Computed values

A substitutional Sb atom paired with a substitutional Sb atom in Si (elemental silicon) (μ_tot(q = +2) = 0 μB, μ_tot(q = +1) = 1 μB) was studied in DD-r²SCAN (remark: the pair isn't bound at some charges; depends on the cell's size; such values missed their lab check), where its full width at half maximum of the emission band at 0 K for electron capture at charge +2 equals 0.04 eV and its emission FWHM at 0 K for hole capture in charge state +1 equals 0.05 eV. Al incorporated on the Hf sublattice in HfO₂ (hafnium(IV) oxide) [Pca2₁, #29] (μ_tot(q = +1) = 2 μB, μ_tot(q = 0) = 1 μB) was studied in HISS (remark: the same atoms are lower as another defect; such values missed their lab check), where its full width at half maximum of the emission band at 0 K for electron capture at charge +1 equals 0.57 eV.